{"formula": "clean (110) surface of InP", "case": "surface P atom (bonded to H and 3 In; 0.3 Å below the adsorbate-free surface's top heavy atom) beside the adsorbed product of the step N2H4 → NHNH2* + H* (N2H4 dissociates at a bond to H), coverage = 0.68/nm2", "xc": "r²SCAN ΔSCF on r²SCAN+rVV10 geometries", "remark": "its lab check passed, but had no case like this; the product may have lower forms", "EB(P 2p3/2) (adsorbate-free surface E_vac = 0, calibrated to one experimental line) [eV]": 134.17, "XPS chemical shift of P 2p3/2 from the substrate component [eV]": 0.85, "initial-state contribution to the P 2p3/2 core-level shift relative to the substrate peak [eV]": 0.46, "final-state contribution to the P 2p3/2 core-level shift relative to the substrate peak [eV]": 0.39}
{"formula": "monoclinic HfO₂ (1̄11) surface after fluorination (18.3 × 10¹⁴ F atoms/cm²)", "case": "P atom (bonded to 3 H, and to Hf of the surface) of intact adsorbed PH3, coverage = 0.76/nm2", "xc": "PBEsol ΔSCF on r²SCAN+rVV10 geometries", "remark": "its lab check passed, but had no case like this; the surface is metastable, as it has a lower form; a bond of the surface opens", "EB(P 2p3/2) (adsorbate-free surface E_vac = 0, calibrated to one experimental line) [eV]": 137.39}